According to r2SCAN meta-GGA, AgInO8S2 (C2/m) has a median energy of the optical transitions of 11.70 eV.

According to AK13, germanium tetrafluoride (GeF4) (I-43m) has a median energy of the optical transitions of 15.38 eV.

According to r2SCAN meta-GGA, AlCuSe4Sn (I-4) has a median energy of the optical transitions of 4.541 eV.

At the GGA-PBEsol level, CdMg2O3 (P2/m) shows a median energy of the optical transitions of 8.175 eV.

At the HSE06 hybrid DFT level, BeCu2GeS4 (Aem2) shows a median energy of the optical transitions of 6.996 eV and an energy relative to the I-4 order of 17.33 meV/atom.

At the rMS-RPBEl level, BaBiLaO6Sr (Cm) shows a median energy of the optical transitions of 7.629 eV.

According to r2SCAN meta-GGA, Al2As2ORb2 (C2/m) has a median energy of the optical transitions of 5.354 eV.

According to GW (G0W0@HSE06), CdPb3Se4 (Amm2) (at 3 GPa) has a median energy of the optical transitions of 3.365 eV.

According to rSCAN, Ba2OTe (P4/nmm) (-3% biaxial strain in the (001) plane, other dimensions held) has a median energy of the optical transitions of 6.011 eV.

According to r2SCAN meta-GGA, ordered LiIn0.5Al0.5S0.5Se1.5 (P1) has a median energy of the optical transitions of 6.413 eV.

At the r2SCAN meta-GGA level, Cd5S4Se (I4/m) (+2% uniaxial strain along [001]) shows a median energy of the optical transitions of 4.818 eV, an energy relative to the unstrained cell of 2.277 meV/atom and a uniaxial stress, positive in tension of 1.877 GPa.

At the r2SCAN meta-GGA level, Ag3CuS2 (I41/a) (+0.8% biaxial strain in the (001) plane) shows a median energy of the optical transitions of 4.129 eV, an energy relative to the unstrained cell of 0.182 meV/atom and a mean in-plane stress, positive in tension of 0.269 GPa.

At the GGA-PBEsol level, pyrite-type GeN2 (-1% uniaxial strain along [111]) shows a median energy of the optical transitions of 7.841 eV, an energy relative to the unstrained cell of 1.656 meV/atom and a uniaxial stress, positive in tension of -5.840 GPa.

At the r2SCAN meta-GGA level, magnesium oxide (MgO) (P3m1) (on the lattice of ZnO) shows a median energy of the optical transitions of 10.13 eV.

At the GGA-PBEsol level, wurtzite-derived Mg2N3P shows a median energy of the optical transitions of 8.795 eV.

At the r2SCAN meta-GGA level, LaF3 (P63/mmc) shows a median energy of the optical transitions of 12.20 eV.

At the mTASK level, antifluorite magnesium germanide (-1% uniaxial strain along [001]) shows a median energy of the optical transitions of 4.424 eV.

At the GGA-PBEsol level, O12PbSnSr8 (R-3) (+2% uniaxial strain along [11-20], other dimensions held) shows a median energy of the optical transitions of 7.772 eV, an energy relative to the unstrained cell of 2.324 meV/atom and a uniaxial stress, positive in tension of 2.554 GPa.

According to mBJ, Ni2In-type SrF2 (P63/mmc) (at 12 GPa) has a median energy of the optical transitions of 19.16 eV.

According to GGA-PBEsol, Ge2SSeTe2 (P2) (on the lattice of Sn2SSeTe2) has a median energy of the optical transitions of 1.654 eV.

According to mBEEF, GeS (Pmma) (remark: doubtful) has a median energy of the optical transitions of 4.997 eV.

At the r2SCAN meta-GGA level, Th4N2Bi2SO (C222) shows a median energy of the optical transitions of 2.937 eV.

At the r2SCAN meta-GGA level, Pb3Se4Zn (P-43m) shows a median energy of the optical transitions of 4.138 eV.

At the r2SCAN meta-GGA level, ordered Ga0.4Al0.6P (Cm) (+1.5% uniaxial strain along [100], other dimensions held) shows a median energy of the optical transitions of 5.064 eV, an energy relative to the unstrained cell of 2.421 meV/atom and a uniaxial stress, positive in tension of 2.607 GPa.

At the r2SCAN+rVV10 level, O8Pb5Si (P-1) shows a median energy of the optical transitions of 5.567 eV.

According to r2SCAN meta-GGA, Ag2F8Sr (I422) has a median energy of the optical transitions of 4.838 eV.

According to r2SCAN+rVV10, Cu2MoSe4 (I-42m) (+2.4% shear strain between [100] and [001]) has a median energy of the optical transitions of 3.429 eV, an energy relative to the unstrained cell of 0.527 meV/atom and a shear stress of 0.299 GPa.

At the GGA-PBEsol level, hafnium germanate (HfGeO4) (C2/m) (on the lattice of TiGeO4) shows a median energy of the optical transitions of 9.938 eV.

According to HSE06+BSE, ordered Zn0.25Cd0.75S (Pm) has a median energy of the optical transitions of 5.443 eV.

According to rev-vdW-DF2, silicon diselenide (SiSe2) (Ibam) (at 2 GPa) (remark: doubtful: it relaxed to a cell whose proportions differ from the given one's by over 8%) has a median energy of the optical transitions of 5.397 eV.

At the GGA-PBEsol level, BaSrP2O6 (Cm) shows a median energy of the optical transitions of 5.997 eV.

According to DFT-LDA, Ga2MgTe4 (P-42m) has a median energy of the optical transitions of 3.655 eV.